{"compound": "Pt₂S₃Se", "system": "neutral sulfur antisite on the selenium site in a sheet, 36-site supercell", "method": "optPBE-vdW", "remark": "doubtful", "electron affinity χ [eV]": 4.67}
{"compound": "(101̄0) hexagonal MoCo₂ surface", "space_group": "P6₃/mmc, hexagonal", "system": "t_film = 12.0 Å", "method": "HSE06", "theoretical bandgap energy [eV]": 0.00}
{"compound": "monoclinic Ga₄Al₃In₃P₄Sb₆", "space_group": "Cm, monoclinic", "method": "PET-OMat-S (machine-learned potential)", "longitudinal sound speed in the polycrystalline material [km s⁻¹]": 4.321, "polycrystalline transverse sound velocity [km s⁻¹]": 2.411, "Debye temperature ΘD from the average sound velocity [K]": 263.7}
{"compound": "Sb2SSe2", "space_group": "R3m", "method": "HSE06+D3", "V/N [Å³ per atom]": 26.2}
{"compound": "Ca2LaAg2Al7", "space_group": "R-3m", "method": "PET-OMAD-S (machine-learned potential)", "elastic stiffness coefficient c44 [GPa]": 33.16, "highest zone-center phonon frequency of the computed cell [cm^-1]": 340.7, "excess enthalpy over a mechanical mixture of R3̄m Ca₃Ag₂Al₇ and R3̄m La₃Ag₂Al₇ [meV per atom]": -1.290, "Poisson's ratio (Voigt–Reuss–Hill average)": 0.274, "longitudinal sound speed in the polycrystalline material [km s⁻¹]": 5.107, "polycrystalline transverse sound velocity [km s⁻¹]": 2.850}
{"compound": "hexagonal KAs₄O₆Br", "space_group": "P6/mmm, hexagonal", "system": "neutral vacancy on the arsenic sublattice, 36-atom simulation cell, with respect to the elemental phases", "method": "GAM", "remark": "doubtful: it includes the strain energy of another functional's geometry", "defect formation energy [eV]": 5.67}
{"compound": "(112̄0) trigonal BaZn₂Sb₂ surface", "space_group": "P3̄m1, trigonal", "system": "t_film = 9.1 Å", "method": "r²SCAN+SOC", "theoretical min. direct gap [eV]": 1.020}
{"compound": "TaMn", "system": "(110) film, about 13 Å thick", "method": "r2SCAN", "theoretical bandgap energy [eV]": 0.00}
{"compound": "orthorhombic CaGa₂Sn", "space_group": "Pnma, orthorhombic", "method": "HISS", "density of states N(E) averaged over approximately EF ± 0.4 eV [states/eV per atom]": 0.199}
{"compound": "TiCo5", "space_group": "Cmmm", "system": "(100) surface, 7.0 Å film", "method": "PBEsol", "remark": "doubtful", "density of states N(E) averaged over approximately EF ± 0.2 eV [states/eV per atom]": 1.234, "spin polarisation in the vicinity of the Fermi level [%]": -60.47, "max. atomic spin moment ms [μB]": 1.685}
{"compound": "hexagonal Te₂Se", "space_group": "P6₃mc, hexagonal", "method": "rVV10", "remark": "doubtful: the gap is so narrow that the bands may be inverted", "electron band mass [m0]": 0.08}
{"compound": "(100) orthorhombic Lu₂Te₃ surface", "space_group": "Fddd, orthorhombic", "system": "t_film = 8.4 Å", "method": "r2SCAN", "electron affinity χ [eV]": 3.93}
{"compound": "(100) tetragonal AgCuSb surface", "space_group": "I4/mmm, tetragonal", "system": "t_film = 6.3 Å", "method": "r2SCAN", "work function Φ [eV]": 4.35}
{"compound": "rhombohedral CdSn₃Se₄", "space_group": "R3̄m, rhombohedral", "method": "PET-OMAD-S (machine-learned potential)", "remark": "without LO-TO splitting", "highest phonon wavenumber at q = 0 (without LO–TO splitting) [cm^-1]": 155}
{"compound": "orthorhombic In₃AlP₂Sb₂", "space_group": "Amm2, orthorhombic", "method": "r2SCAN", "theoretical largest energy gap near the Fermi level [eV]": 0.388, "theoretical electronic gap between occupied and empty levels [eV]": 0.388}
{"compound": "cubic TaRhNi₄", "space_group": "F4̄3m, cubic", "system": "neutral vacancy on the tantalum sublattice, 24-site supercell", "method": "revTPSS", "density of states N(E) averaged over approximately EF ± 0.4 eV [states/eV per atom]": 1.399, "spin polarisation in the vicinity of the Fermi level [%]": -21.95, "net magnetic moment of the simulation cell (spin only) [μB]": 6.141, "max. atomic spin moment ms [μB]": 0.349}
{"compound": "In3Ga3N4As2", "space_group": "P3m1", "system": "Si substituting for Ga (site 2 of 3), 1 in 9", "method": "r2SCAN", "energy of substitution [eV]": -0.33}
{"compound": "monoclinic WMoSTe₃", "space_group": "P2₁/m, monoclinic", "system": "freestanding sheet, 2 ML", "method": "HSEsol", "theoretical bandgap energy [eV]": 1.23}
{"compound": "orthorhombic NiSbO₂", "space_group": "C222₁, orthorhombic", "method": "TM", "magnetization M [μB/atom]": 0.26}
{"compound": "orthorhombic Sn₂PbTeO₄Br₂", "space_group": "Amm2, orthorhombic", "method": "MS0", "remark": "doubtful: it includes the strain energy of another functional's geometry", "enthalpy of formation [eV/atom]": -1.13}
{"compound": "rhombohedral RbYIn₂I₆", "space_group": "R3, rhombohedral", "method": "MS-PBEl", "remark": "doubtful", "electron band mass [m0]": 2.19}
{"compound": "alpha-SrUO₄", "method": "HISS+SOC", "theoretical bandgap energy [eV]": 4.10}
{"compound": "tetragonal Sc₂Cu₂In", "space_group": "P4/mbm, tetragonal", "method": "r²SCAN+D3(BJ)+SOC", "enthalpy of formation [eV/atom]": -0.44}
{"compound": "trigonal TaNbC", "space_group": "P3m1, trigonal", "system": "neutral tantalum antisite on the niobium site, 27-site supercell", "method": "r2SCAN", "average displacement of first-nearest-neighbor atoms away from the defect site [Å]": -0.009, "maximum host-atom displacement [Å]": 0.009}
{"compound": "tetragonal V₈MoW₃Ni₄", "space_group": "I4/mmm, tetragonal", "method": "PET-OMat-S (machine-learned potential)", "V/N [Å³ per atom]": 13.5}
{"compound": "MgSe2", "space_group": "C2/m", "system": "(001) surface, 9.7 Å film", "method": "HSE06", "valence band maximum below the vacuum level [eV]": 6.36}
{"compound": "monoclinic Mg₄In₃Ga₂", "space_group": "C2/m, monoclinic", "system": "neutral indium antisite on the magnesium site (next to 1 Ga, 7 In and 4 Mg), 36-atom simulation cell, with respect to the elemental phases", "method": "HSE06", "remark": "doubtful: it includes the strain energy of another functional's geometry", "defect formation energy [eV]": 0.31}
{"compound": "(101̄0) hexagonal ZrTaAlC surface", "space_group": "P6₃mc, hexagonal", "system": "t_film = 5.5 Å", "method": "HSE06", "theoretical bandgap energy [eV]": 0.00}
{"compound": "tetragonal Hf₂Ti₃CN₄", "space_group": "I4mm, tetragonal", "system": "oxygen at the nitrogen position (site 2 of 4), 1 out of 20", "method": "r2SCAN", "density of states N(E) averaged over approximately EF ± 0.4 eV [states/eV per atom]": 0.364}
{"compound": "(110) tetragonal YSc₄ surface", "space_group": "I4/mmm, tetragonal", "system": "t_film = 9.3 Å", "method": "rMS-RPBEl", "theoretical bandgap energy [eV]": 0.00}
{"compound": "hexagonal YGaO₃", "space_group": "P6₃cm, hexagonal", "system": "rhodium at the gallium position, 1 out of 6", "method": "PBEsol", "energy of substitution [eV]": 4.74}
{"compound": "monoclinic As₂S₅", "space_group": "C2/c, monoclinic", "system": "tin at the arsenic position, 1 out of 8", "method": "HSE06+D3(BJ)", "theoretical electronic gap between occupied and empty levels [eV]": 1.196, "net magnetic moment of the simulation cell (spin only) [μB]": 1, "max. atomic spin moment ms [μB]": 0.248}